First-principles data

the RPA on formation and cohesion (on r2SCAN's orbitals) run on rhombohedral AsB₃O₆ in R3, No. 146 finished: cohesive energy by the RPA = 5.70 eV per atom
the RPA on formation and cohesion (on r2SCAN's orbitals) run on tetragonal B₄BaC₄Ca in P4/mbm, No. 127 finished: cohesive energy by the RPA = 5.77 eV per atom, formation energy by the RPA = -0.36 eV per atom